Simulation summary

Crystal  Space group  System  Theory  Remark  Result
In$_4$TeSe$_2$  No. 58  -  Boltzmann equation in r2SCAN+rVV10  -  wave-like tunneling fraction of the lattice thermal conductivity at room temperature from the Boltzmann transport equation with r2SCAN 15.45 %; r2SCAN Boltzmann-transport lattice thermal conductivity anisotropy (highest/lowest direction) at room temperature 2.22; minimum over directions of the lattice thermal conductivity κ$_l$ at room temperature from r2SCAN Boltzmann transport 0.54 W m⁻¹ K⁻¹; mean phonon Γ/ω at room temperature (r2SCAN BTE) 3.48 %; directionally averaged lattice thermal conductivity κ$_L$ at room temperature from the r2SCAN phonon BTE 0.81 W m⁻¹ K⁻¹
YTc$_2$Si  No. 63  -  r2SCAN+rVV10  -  E$_{form}$ -0.60 eV per atom
RaHfO$_3$  No. 221  temperature: 300  Boltzmann equation in the hybrid HSE06  -  directionally averaged HSE06 κ$_L$ at room temperature 12.4 W m⁻¹ K⁻¹; HSE06-BTE phonon thermal conductivity at room temperature, minimised over all directions 12.42 W m⁻¹ K⁻¹; ratio of maximum to minimum directional lattice thermal conductivity at room temperature from the Boltzmann transport equation with HSE06 1.00; average phonon linewidth-to-frequency ratio at room temperature from the Boltzmann transport equation with HSE06 1.48 %; relative coherence contribution to the lattice thermal conductivity at room temperature (BTE, HSE06) 2.11 %
MgV$_2$O$_6$  No. 12  temperature: 300  Boltzmann equation in PET-MAD, on a structure that the potential relaxed and DFT didn't  -  average κ$_L$ at room temperature (MLIP, BTE) 4.53 W m⁻¹ K⁻¹; MLIP-BTE lattice thermal conductivity κ$_L$ in the best-conducting direction at room temperature 6.14 W m⁻¹ K⁻¹; MLIP-BTE phonon thermal conductivity at room temperature, minimised over all directions 3.11 W m⁻¹ K⁻¹; ratio of largest to smallest principal lattice thermal conductivity at room temperature from the phonon Boltzmann equation with a machine-learnt potential 1.98; average isotopically pure lattice thermal conductivity at room temperature (BTE, machine-learning potential) 4.54 W m⁻¹ K⁻¹; MLIP-BTE average phonon linewidth normalized by frequency at room temperature 3.86 %
LiBe  No. 227  -  r2SCAN  -  incompressibility 51 GPa
LuVIr$_2$SbAs  No. 115  -  HSE06  -  magnetic moment 0.00 μ_B/atom
Mg$_3$GeSb$_4$(BF$_4$)$_4$F$_{18}$  No. 1  -  r2SCAN, static, by perturbation theory  -  maximum static SHG coefficient for parallel polarizations 1.60 pm/V; static powder d$_{eff}$ 0.91 pm/V
LiW$_2$O$_4$Br$_5$  No. 9  no spin  r2SCAN+rVV10  -  volume per atom 22.6 Å³/atom
Cs2HfO3  Cmcm  temperature: 300  Boltzmann equation in PET-MAD, on a structure that the potential relaxed and DFT didn't  -  wave-like tunneling fraction of κ$_L$ at room temperature from the Boltzmann transport equation with a machine learning potential 13.60 %; relative contribution of four-phonon processes to the scattering of heat-carrying modes at room temperature, from the Boltzmann transport equation with a machine-learned potential 21.3 %; κ-weighted median phonon MFP (MLIP, BTE, 300 K) 3.2 nm; lattice thermal conductivity along the a axis at room temperature from the Boltzmann transport equation with a machine learning interatomic potential 0.71 W m⁻¹ K⁻¹; lattice thermal conductivity along the b axis at room temperature from the Boltzmann transport equation with a machine-learning potential 0.78 W m⁻¹ K⁻¹; phonon thermal conductivity along the c axis at room temperature from the BTE with an ML potential 2.60 W m⁻¹ K⁻¹
CdI2-type GeS$_2$  -  carriers: electrons  PBEsol, with the gap widened to HSE06's  -  electronic part of the relative permittivity after widening the bandgap to that of HSE06 8.4; ε$_{static}$ (E$_g$ widened to the HSE06 value) 18.7
HfZrN2  P4/mmm  -  r2SCAN  -  magnetic moment 0.00 μ_B/atom
Cu$_3$PdO$_4$  No. 65  -  r2SCAN+U  the magnetic order is undecided  largest site-resolved magnetic moment 0.67 Bohr magnetons; magnetization 0.00 T; ferromagnetic stabilization energy relative to the lowest competing magnetic order -23 meV per magnetic atom
LiIn$_4$AlSe$_3$S$_5$  No. 160  bands: hse06, direction: fastest, kelvin: 300, field: 100, length: 50  ensemble Monte Carlo (on r2SCAN's valleys corrected by HSE06)  -  electron v$_{avg}$ from x = 0 to 50 nm under an applied field of 100 kV/cm 2.24 10⁷ cm/s; MC-simulated electron mobility μ$_n$ along the applied field 440 cm² V⁻¹ s⁻¹
Ca$_2$SnO$_4$  No. 55  (111) face  r2SCAN  -  surface energy 1.13 J m⁻²
BaNd2MnO5  I4/mcm  -  r2SCAN+U  -  E$_{form}$ -3.15 eV per atom
W2IrB2  Immm  -  r2SCAN, with independent particles  -  optical constant k of the film at 193 nm 2.26; thin-film refractive index (n) at λ = 193 nm 2.11; thickness giving an optical density (OD) of 3 at a wavelength of 193 nm 46 nm